First-principles data

Crystal & Space group & Method & Result & lab value \\
\hline
MgMn$_{6}$Ge$_{6}$ & #65 & r²SCAN & volumetric mass density 6.69 g/cm3; formation energy ΔE$_{cp}$ relative to the most competing phases 57 meV per atom; cohesion energy 3.54 eV per atom; DOS at the Fermi level 0.37 per eV per atom & - \\
AgZn$_{2}$InS$_{4}$ & #31 & r²SCAN & volumetric mass density 4.56 g/cm3; formation energy ΔE$_{cp}$ relative to the most competing phases 14 meV per atom; cohesion energy 3.25 eV per atom & - \\
Pd$_{3}$Zn$_{4}$ & #148 & r²SCAN & volumetric mass density 9.84 g/cm3; formation energy ΔE$_{cp}$ relative to the most competing phases 28 meV per atom; cohesion energy 3.10 eV per atom; DOS at the Fermi level 0.27 per eV per atom & - \\
LiScW2O8 & C2/c & r2SCAN+rVV10 & volumetric mass density 6.79 g/cm3; formation energy ΔE$_{cp}$ relative to the most competing phases -41 meV per atom; cohesion energy 6.54 eV per atom & - \\
LaAsTe & Pnma & r²SCAN & volumetric mass density 6.54 g/cm3; formation energy ΔE$_{cp}$ relative to the most competing phases -45 meV per atom; cohesion energy 4.53 eV per atom & - \\
CaRh & Cmcm & r²SCAN & volumetric mass density 4.95 g/cm3; formation energy ΔE$_{cp}$ relative to the most competing phases 94 meV per atom; cohesion energy 4.06 eV per atom; DOS at the Fermi level 0.54 per eV per atom & - \\
La$_{4}$Sb$_{2}$Te & #122 & revTPSS & volumetric mass density 6.90 g/cm3; DOS at the Fermi level 0.94 per eV per atom & - \\
tetragonal Al$_{4}$Ga$_{4}$Mn$_{4}$Y & I4/mmm, #139 & r²SCAN & volumetric mass density 5.70 g/cm3; formation energy ΔE$_{cp}$ relative to the most competing phases 53 meV per atom; cohesion energy 3.62 eV per atom; DOS at the Fermi level 0.46 per eV per atom & - \\
RbAgCd$_{2}$ & #160 & vdW-DF3-opt2 & volumetric mass density 5.38 g/cm3; formation energy ΔE$_{cp}$ relative to the most competing phases 23 meV per atom; DOS at the Fermi level 0.43 per eV per atom & - \\
Sc$_{4}$Se$_{3}$S & #166 & r²SCAN & volumetric mass density 4.73 g/cm3; formation energy ΔE$_{cp}$ relative to the most competing phases 41 meV per atom; cohesion energy 5.21 eV per atom; DOS at the Fermi level 0.55 per eV per atom & - \\
LiCa$_{3}$OsO$_{6}$ & #167 & r²SCAN & volumetric mass density 5.17 g/cm3; formation energy ΔE$_{cp}$ relative to the most competing phases -27 meV per atom; cohesion energy 5.52 eV per atom & - \\
Sc$_{11}$Se$_{12}$ & #65 & r²SCAN & volumetric mass density 4.94 g/cm3; formation energy ΔE$_{cp}$ relative to the most competing phases 16 meV per atom; cohesion energy 5.12 eV per atom; DOS at the Fermi level 0.55 per eV per atom & - \\
Ba$_{2}$NiSi$_{3}$ & #189 & r²SCAN & volumetric mass density 4.73 g/cm3; formation energy ΔE$_{cp}$ relative to the most competing phases 2 meV per atom; cohesion energy 4.34 eV per atom; DOS at the Fermi level 0.43 per eV per atom & - \\
Ag$_{2}$CuFeO$_{4}$ & #10 & r2SCAN+U & volumetric mass density 6.86 g/cm3; formation energy ΔE$_{cp}$ relative to the most competing phases 8 meV per atom & - \\
HgAs$_{2}$ & #164 & r2SCAN+rVV10 & volumetric mass density 7.21 g/cm3; formation energy ΔE$_{cp}$ relative to the most competing phases 36 meV per atom; cohesion energy 2.24 eV per atom & - \\
tetragonal TlSe & - & r2SCAN+rVV10 & volumetric mass density 8.32 g/cm3; formation energy ΔE$_{cp}$ relative to the most competing phases -26 meV per atom; cohesion energy 2.90 eV per atom & density = 8.2 g/cm³ (tetragonal) \\
Ca$_{2}$Ge$_{3}$O$_{8}$ & #12 & r²SCAN & volumetric mass density 4.68 g/cm3; formation energy ΔE$_{cp}$ relative to the most competing phases 18 meV per atom; cohesion energy 5.33 eV per atom & - \\
Sr$_{2}$AlO$_{3}$F & #129 & r²SCAN & volumetric mass density 4.88 g/cm3; formation energy ΔE$_{cp}$ relative to the most competing phases 17 meV per atom; cohesion energy 5.80 eV per atom & - \\
BiTiRuO$_{6}$ & #149 & r²SCAN & volumetric mass density 6.63 g/cm3; formation energy ΔE$_{cp}$ relative to the most competing phases -3 meV per atom; cohesion energy 5.27 eV per atom & - \\
Tl$_{3}$VO$_{4}$ & #44 & r²SCAN & volumetric mass density 7.68 g/cm3; cohesion energy 4.46 eV per atom & - \\
AgAlGeSe$_{4}$ & #82 & r2SCAN+rVV10 & volumetric mass density 5.00 g/cm3; formation energy ΔE$_{cp}$ relative to the most competing phases -8 meV per atom; cohesion energy 3.66 eV per atom & - \\
Pb$_{3}$SnTe$_{4}$ & #221 & r2SCAN+rVV10 & volumetric mass density 7.72 g/cm3; formation energy ΔE$_{cp}$ relative to the most competing phases 5 meV per atom; cohesion energy 3.28 eV per atom & - \\
Mn$_{2}$Pd$_{5}$Zn & #65 & r²SCAN & volumetric mass density 10.00 g/cm3; formation energy ΔE$_{cp}$ relative to the most competing phases 8 meV per atom; cohesion energy 4.04 eV per atom; DOS at the Fermi level 0.31 per eV per atom & - \\
Ca2Ge & Fm-3m & r2SCAN+rVV10 & volumetric mass density 2.79 g/cm3; formation energy ΔE$_{cp}$ relative to the most competing phases 10 meV per atom; cohesion energy 3.56 eV per atom & - \\
Nd$_{4}$As$_{3}$Te & #65 & r2SCAN+rVV10 & volumetric mass density 6.81 g/cm3; formation energy ΔE$_{cp}$ relative to the most competing phases 14 meV per atom; DOS at the Fermi level 0.23 per eV per atom & - \\
Li$_{7}$In$_{2}$ & #164 & r²SCAN & volumetric mass density 2.79 g/cm3; formation energy ΔE$_{cp}$ relative to the most competing phases 8 meV per atom; cohesion energy 2.02 eV per atom; DOS at the Fermi level 0.45 per eV per atom & - \\
tetragonal Al$_{4}$In$_{4}$Mn$_{4}$Y & I4/mmm, #139 & r²SCAN & volumetric mass density 6.11 g/cm3; formation energy ΔE$_{cp}$ relative to the most competing phases 133 meV per atom; cohesion energy 3.38 eV per atom; DOS at the Fermi level 0.48 per eV per atom & - \\
Y2BC2 & I4/mmm & optB86b-vdW & volumetric mass density 4.95 g/cm3; formation energy ΔE$_{cp}$ relative to the most competing phases -10 meV per atom; DOS at the Fermi level 0.50 per eV per atom & - \\
B2 YMg & Pm-3m & r²SCAN & volumetric mass density 3.39 g/cm3; formation energy ΔE$_{cp}$ relative to the most competing phases -25 meV per atom; cohesion energy 3.03 eV per atom; DOS at the Fermi level 1.20 per eV per atom & - \\
CrIrO4 & I41md & r²SCAN & volumetric mass density 8.41 g/cm3; formation energy ΔE$_{cp}$ relative to the most competing phases 5 meV per atom; cohesion energy 5.24 eV per atom; DOS at the Fermi level 0.32 per eV per atom & - \\
Cu2SiTe3 & Cc & r2SCAN+rVV10 & volumetric mass density 5.82 g/cm3; formation energy ΔE$_{cp}$ relative to the most competing phases 21 meV per atom; cohesion energy 3.52 eV per atom & Cu2SiTe3 (cubic): density = 5.47 g/cm³ (possibly tetragonal) \\
Ag$_{2}$HfF$_{7}$ & #15 & r²SCAN & volumetric mass density 7.35 g/cm3; formation energy ΔE$_{cp}$ relative to the most competing phases 18 meV per atom; cohesion energy 4.50 eV per atom & - \\